DFT results

DD-PBE0 on HSE06 geometries predicts that Be substituting for In (Be_In) in bixbyite In2O3 (space group Ia-3) (charge 0, spin 1/2, on the In site with 6 O at a mean 2.19 Å, about C1 symmetry, nucleus: In with 6 O at 2.18 to 2.20 Å, 3.7 Å from the atom with the most spin) (remark: a lower, rearranged state exists; the isotropic part lacks core polarization) has an isotropic part of the ¹¹⁵In hyperfine interaction of -13.4 MHz and an anisotropic ¹¹⁵In hyperfine interaction constant b (A∥ = a + 2b) of -0.40 MHz.
DD-PBE0 on HSE06 geometries predicts that the Sn-vacancy pair (Sn_In–V_P) in zinc-blende InP (space group F-43m) (charge +1, spin 1/2, about Cs symmetry, nucleus: In with 4 P at 2.55 to 2.57 Å, 7.27 Å from the atom with the most spin, mean of 2 alike) (remark: this charge is never the stable one; the isotropic part lacks core polarization) has an isotropic part of the ¹¹⁵In hyperfine interaction of 89.0 MHz and an anisotropic ¹¹⁵In hyperfine interaction constant b (A∥ = a + 2b) of 4.55 MHz.
r²SCAN on HSE06 geometries predicts that the Ca-In pair (Ca_Ga–In_Ga) in wurtzite GaN (charge 0, spin 1/2, about C1 symmetry, nucleus: In with 4 N at 2.07 to 2.12 Å, part of the defect, 4.89 Å from the atom with the most spin) (remark: the isotropic part lacks core polarization) has an isotropic part of the ¹¹⁵In hyperfine interaction of -5.11 MHz and an anisotropic ¹¹⁵In hyperfine interaction constant b (A∥ = a + 2b) of 0.17 MHz.